DFT results

Crystal  Space group  Theory  Remark  E_f [eV/atom]
Na7TaO6  R3  r²SCAN+D3(BJ)  doubtful: it includes the strain energy of another functional's geometry  -2.00